Calculated properties

* SnWS₂Se₂ (space group #12): r2SCAN+rVV10 D(E) averaged from about 0.2 eV below to about 0.2 eV above EF 0.368 states/eV per atom
* RuIr (space group Pmma): LAK D(E) averaged from about 0.2 eV below to about 0.2 eV above EF 0.882 states/eV per atom, mean magnitude of the group velocity on the Fermi surface 5.143 10⁵ m/s
* Al₅PAs₄ (space group #166), +3.6% [0001] uniaxial strain: GGA-PBEsol D(E) averaged from about 0.2 eV below to about 0.2 eV above EF 0.344 states/eV per atom, energy relative to the unstrained structure 5.819 meV per atom, σ_uniaxial (tensile > 0) 3.167 GPa
* In3GaNSb3 (space group Pm): GGA-PBEsol D(E) averaged from about 0.2 eV below to about 0.2 eV above EF 0.153 states/eV per atom
* V5S4 (space group I4/m), +2.4% biaxial strain in the (100) plane, other dimensions held: r2SCAN meta-GGA D(E) averaged from about 0.2 eV below to about 0.2 eV above EF 0.651 states/eV per atom, direction-averaged in-plane stress σip (positive for tension) 6.728 GPa
* Rb₂Sc₂Bi₂S (space group #139): WC D(E) averaged from about 0.2 eV below to about 0.2 eV above EF 0.267 states/eV per atom
* HfVSb (space group #139), under biaxial strain of +1% in the (110) plane, other dimensions fixed: BEEF-vdW D(E) averaged from about 0.2 eV below to about 0.2 eV above EF 0.592 states/eV per atom, energy relative to the unstrained structure 3.943 meV per atom, direction-averaged in-plane stress σip (positive for tension) 3.245 GPa
* AlPd₆Te (space group #123), keeping the ScPd₆Te lattice: optB88-vdW D(E) averaged from about 0.2 eV below to about 0.2 eV above EF 0.717 states/eV per atom
* Sr₂Cu₂Al (space group #166): optB88-vdW D(E) averaged from about 0.2 eV below to about 0.2 eV above EF 0.678 states/eV per atom
* Ru₂V₂CN₃ (space group #65), keeping the Ti₂V₂CN₃ lattice: r2SCAN meta-GGA D(E) averaged from about 0.2 eV below to about 0.2 eV above EF 0.730 states/eV per atom
* Ag9Li (space group P4/m), on the lattice of Ag9Cu: r2SCAN meta-GGA D(E) averaged from about 0.2 eV below to about 0.2 eV above EF 0.263 states/eV per atom
* BaAl₂SnO₆ (space group #123): DFT-LDA D(E) averaged from about 0.2 eV below to about 0.2 eV above EF 0.240 states/eV per atom